{"formula": "Ba2HfZrO6", "sg": "Fm-3m", "case": "-3% biaxial strain in the (001) plane", "xc": "BEEF-vdW", "E(ε) − E(0) [meV/atom]": 31.87, "mean biaxial stress (tension positive) [GPa]": -11.83}